When one P atom captured by the N monovacancy in titanium nitride (TiN) [Fm-3m] (P next to 6 Ti) is calculated with DFT (r2SCAN), the smallest ħω of the three localized P modes in a rigid host lattice is 59 meV, the energy quantum of the second-highest of the three localised phosphorus vibrations with the host held fixed is 59 meV and the ħω_max of the three P modes (fixed host) is 59 meV.
When interstitial P in Co [Fm-3m] (ferromagnetic, most stable site, P next to 6 Co) is calculated with RPBE, the smallest ħω of the three localized P modes in a rigid host lattice is 53 meV, the energy quantum of the second-highest of the three localised phosphorus vibrations with the host held fixed is 53 meV and the ħω_max of the three P modes (fixed host) is 53 meV.